Computed values

* zinc-blende boron phosphide, Ti at the B position, charge state +1, Ti relaxed off-center: DFT-PBEsol (remark: from a small supercell, whose images affect the defect strongly) smallest eigenvalue of the on-site force-constant matrix of Ti 6.9 eV/Å², on-site force constant of Ti along the intermediate principal axis 24.5 eV/Å², largest eigenvalue of the on-site force-constant matrix of Ti 24.5 eV/Å²
* TiN(001)/a-Al2O3/TiN(001) stack with 5.2 extra O atoms per nm², O vacancy (1.9 Å into the amorphous Al2O3 from the electrode's outer plane; nearest its centre are Ti at 2.2 Å, Al at 2.3 Å and O at 2.5 Å) in a stack: PBEsol on r2SCAN geometries (remark: atoms' shifts narrowly missed their lab check; one small model of the interface; the stack has a lower, rebuilt form) defect-induced O 1s core-level binding-energy shift without final-state effects, for an individual atom 3.3 Å from the defect centre 0.50 eV, defect-induced Ti 2p core-level binding-energy shift without final-state effects, for an individual atom 3.3 Å from the defect centre 0.18 eV, defect-induced Ti 2p core-level binding-energy shift without final-state effects, for an individual atom 3.4 Å from the defect centre 0.17 eV, defect-induced Al 2p core-level binding-energy shift without final-state effects, for an individual atom 3.4 Å from the defect centre 0.35 eV, defect-induced O 1s core-level binding-energy shift without final-state effects, for an individual atom 3.4 Å from the defect centre -0.07 eV
* H_i defect in amorphous In-Ga-Zn oxide, cation ratio In:Ga:Zn = 1:3:2, 168-atom model no. 8: HISS + transition-state theory with r2SCAN prefactors (remark: a learned potential made the glass; the activation energy is too high, to judge by measurements) diffusion activation energy of the defect (charge state +1, 100–400 °C) 1.27 eV, Arrhenius pre-exponential of the diffusivity as log10(D0 in cm²/s), q = +1, T = 100–400 °C -1.4
* H-passivated Ge(111), reaction SiH3(g) + H* → SiH4(g) (abstraction by a radical) at a surface Ge atom, 1.25 nm² simulation cell: HSE06-D3(BJ)//r2SCAN+rVV10 (remark: not checked against measurements) overall reaction energy, from separated reactants to separated products -0.85 eV
* ZnInGaO4 (R3m), Mg on Ga's site, ordered model, charge -1, no free-carrier scattering, averaged over directions: PBEsol (partly with r2SCAN force constants) + T-matrix and Boltzmann transport (remark: the same calculation in r2SCAN missed its lab check on dopants that give free carriers; the defect's scattering is probably a little low; the real, disordered material conducts heat much less well) critical defect density nc for a 10% loss of lattice thermal conductivity (LTC) at room temperature 3e+20 per cm³
* Si2Cl6* → 2 SiCl3* on the Si-terminated PtSi(011) surface (b < a < c): harmonic transition-state theory on RPBE//rev-vdW-DF2 (remark: DFT didn't follow the whole path) log10 kb (s⁻¹ per site, unit coverages) at 300 °C -8.5, log10 of the probability of reaction per surface impingement from the gas at 300 °C -16.2
* cleavage of the Ta–O bond by aqueous F⁻ in the TaO(OH)2-OTaO(OH)2 cluster model of Ta2O5, 3 additional explicit H₂O, etchant at 1 mol L⁻¹, path starting with binding of the new group at the metal center: PBE0-D3(BJ)/SMD//B3LYP-D4 (remark: this method missed its lab check; includes the metal's uptake of water; the metal may hold too few waters; forms with a further bridge, which can be much lower, were left out) Gibbs free energy of the reactant complex relative to the separated reactants at 25 °C -41.7 kJ mol⁻¹, first transition-state free energy referenced to the reactants at infinite separation (tantalum–fluorine bond formation, 25 °C) -21.6 kJ mol⁻¹, relative free energy of the pre-cleavage intermediate carrying a new non-aqua ligand on the metal (25 °C, sum of isolated reactants set to zero) -73.3 kJ mol⁻¹, ΔG(isolated reactants → transition state 2) for cleavage of the Ta–O bond at 25 °C -20.9 kJ mol⁻¹, Gibbs free energy of the product complex relative to the separated reactants at 25 °C -49.9 kJ mol⁻¹
* polar orthorhombic (Pca21) HfO2 with Ba on 3.12% of the cation sites and compensating vacancies on 1.56% of the O sites, σ = 0, one Hf31BaO63 SQS supercell, coherent polarization reversal with polar/spacer layer exchange: DFT-r2SCAN (remark: the same calculation in r2SCAN+rVV10 missed its lab check; another path to the same state is lower; real films switch at far lower fields) forward-switching intrinsic Ec, from the steepest gradient of the energy–polarization path 15.8 MV/cm, homogeneous-switching coercive field from the path's steepest slope, backward 11.4 MV/cm
* cobalt aluminide (Pm-3m), freestanding 0.78-nm-diameter nanowire oriented along the [100] direction, 12 atoms per unit cell, composition Al6Co6, T = 300 K, transport along the wire axis: DFT-PBEsol (remark: not checked against measurements) conductance in the ballistic limit 7.01 G₀, G_ballistic/A 1.14 ×10¹⁵ S/m², ballistic conductance per area normalized to the bulk value 2.34, σ/σ_bulk (same constant τ) 1.80
* ZrO2 (Pca2₁) doped with Ti at 25% of the cation sublattice, at zero stress, single quasirandom Zr24Ti8O64 supercell without domain walls, tensor axes: 1 long axis, 3 along P (P = 0 in fluorite): DFT (LDA) (remark: not checked against measurements; functionals disagree widely) 33 component of the piezoelectric stress tensor e -2.20 C/m²
* F_i defect in amorphous In-Ga-Zn oxide, cation ratio In:Ga:Zn = 2:1:2, fluoride site in the -1 state, cation–F distances 2.06 Å (Zn), 2.10 Å (In), 2.14 Å (Zn), EF at the CB edge, vs. ½F2: HSE06 (relaxed in HSE06) (remark: a learned potential made the glass; not checked against measurements; one site in one model; includes a lasting rearrangement of the glass) charged-state formation energy (q = -1) -2.84 eV
* an isolated pair of neutral Pt atoms, lowest electronic state found, relative to the separate atoms: scalar-relativistic CCSD(T) (remark: not checked against measurements) potential energy of interaction with the atoms 0.45 Å apart 7966.7 eV, potential energy of interaction with the atoms 1 Å apart 329.9 eV, potential energy of interaction with the atoms 1.1 Å apart 204.0 eV
* Mo(CO)6 adsorbed on Ir(111), with a quarter layer of O in fcc hollows (2×2), coverage 0.98 per nm², intact: r2SCAN+rVV10 (remark: not checked against measurements; partly dissociated, with a bond stretched by over 18%; at best metastable, as a reacted form is lower in r2SCAN+rVV10; a bond of the surface opens) adsorption energy, defined as E(adsorbate/surface) − E(surface) − E(free adsorbate) -1.97 eV
* 1L-MoS2, one impact of a neutral 25 eV Ar atom, incidence: normal, impact parameters: 1.44 Å and 1.89 Å (two first-layer S atoms), slab temperature: 0 K, depth origin: topmost host atom, positive downward: r2SCAN molecular dynamics (remark: one trajectory, not a mean) slab kinetic energy at 682.7 fs 6.15 eV
* aqueous cleavage of the Si-O bond of Si(OH)3-OH by F⁻ with NH4⁺, reactants plus 3 explicit H2O, preformed etchant complex conc. 1 M, associative mechanism: DLPNO-CCSD(T)/CBS//B3LYP-D4 plus ωB97M-V/SMD solvation (remark: this method missed its lab check) Gibbs free energy of the reactant complex relative to the separated reactants at 25 °C 15.5 kJ mol⁻¹, first transition-state free energy referenced to the reactants at infinite separation (silicon–fluorine bond formation, 25 °C) 50.3 kJ mol⁻¹, Gibbs free energy of the intermediate (adduct) relative to the separated reactants at 25 °C 26.7 kJ mol⁻¹, Gibbs energy of the Si–O cleavage/H-transfer transition state TS2 at 25 °C relative to the reactants at infinite separation 52.0 kJ mol⁻¹, Gibbs free energy of the product complex relative to the separated reactants at 25 °C 26.4 kJ mol⁻¹
* Fe–Ba pair (neutral atoms, isolated), lowest-energy state found, zero impact parameter, as a function of c.m. collision energy: scalar-relativistic CCSD(T) (remark: not checked against measurements) minimum approach distance at an energy of 10 eV 1.573 Å, minimum approach distance at an energy of 30 eV 1.339 Å, minimum approach distance at an energy of 100 eV 1.082 Å, minimum approach distance at an energy of 300 eV 0.860 Å, minimum approach distance at an energy of 1000 eV 0.625 Å, minimum approach distance at an energy of 3000 eV 0.4492 Å
* dissociative attachment process e + SeO2F → O⁻ + SeOF in the gas phase: PBE0-D3(BJ)//ωB97X-D3(BJ) (remark: not checked against measurements) thermochemical threshold Eth(0 K) 1.10 eV
* an O vacancy near the interface of amorphous HfO2 on amorphous InGaZnO4, 0.1 Å into the amorphous InGaZnO4 from interface 2, total charge +1, reaction: H in the O vacancy → the vacancy + H on a nearby anion: HSE06 + transition-state theory with a kT/h prefactor (remark: one path at one site in one model; not checked against measurements) log10(k_forward [s⁻¹]), ZPE included, at 125 °C -2.7, log10(k_forward [s⁻¹]), ZPE included, at 400 °C 3.9
* V_O near an interface of HfO2/SiO2/Si(110), amorphous HfO2 side of the first SiO2/HfO2 boundary, interface 2, depth 0.9 Å, site coordinated to 3 Hf: DFT-HSE06 (remark: one site in one model; a lower structure may be missing; this method missed its lab check) (+2/0) charge transition level above the Si VBM 0.81 eV, EC − Et (+2/0, Si) 0.32 eV, Et − Ev (+2/0), a-SiO2 4.52 eV, thermodynamic transition level (+2/0), energy below the conduction band minimum of amorphous SiO2 2.95 eV, Et − Ev (+2/0), a-HfO2 3.63 eV, thermodynamic transition level (+2/0), energy below the conduction band minimum of amorphous HfO2 1.92 eV
* gaseous IrCl2I: ωB97M-V//ωB97X-D3(BJ) (remark: the singlet is spin-contaminated, so the true gap may be twice this; strong spin-orbit coupling is left out) ΔE(triplet → singlet) 27.3 kJ mol⁻¹
* substrate-free HfO2 film with a thickness of 6 cation layers, cut parallel to the (001) plane of the polar Pca21 crystal, polar direction c, 1×2 lateral cell, positive face capped with 2 OH⁻ and negative face with 2 H⁺, 1 Mg atoms on the Hf sublattice and 1 vacant O site per 52 Å² cell, dopants confined to the outermost cation layer of the positive-polarity face: LDA on r2SCAN+rVV10 geometries (remark: the same calculation in r2SCAN+rVV10 missed its lab check; the doped film is only metastable with the dopants in the middle) segregation energy from the film's middle (negative if favorable) -0.415 eV per Mg
* a-Al2O3/a-SiO2 interface with a nearby oxygen vacancy, 1.2 Å into the amorphous Al2O3 from interface 1, total charge +1, reaction: H in the O vacancy → the vacancy + H on a nearby anion: r2SCAN + transition-state theory with a kT/h prefactor (remark: one path at one site in one model; an end point may not be fully relaxed; may include a change elsewhere in the stack; not checked against measurements) log10(k_forward [s⁻¹]), ZPE included, at 125 °C -17.4, log10(k_forward [s⁻¹]), ZPE included, at 400 °C -4.8, log10 of the ZPE-corrected reverse rate constant in s⁻¹ at 125 °C 5.0, log10 of the ZPE-corrected reverse rate constant in s⁻¹ at 400 °C 8.5
* amorphous Ga2O3, O atom (bonded to 3 Ga; 3.81 Å from the defect) at an O vacancy (charge +2; the missing O was bonded to 3 Ga; nearest metals Ga at 1.9 Å, Ga at 2.1 Å, Ga at 2.3 Å, Ga at 3.0 Å and Ga at 3.1 Å): LAK on r2SCAN geometries (remark: such values missed their lab check; a learned potential made the glass; includes a lasting rearrangement of the glass) ¹⁷O quadrupolar coupling constant C_Q 5.01 MHz
* bond scission in a free Co(CO)(NO)(PF3) molecule to form Co(CO)(PF3) and NO: ωB97M-V//ωB97X-D3(BJ) (remark: not checked against measurements; the double hybrid and the other functionals disagree; spin-contaminated) bond dissociation energy at 0 K 1.69 eV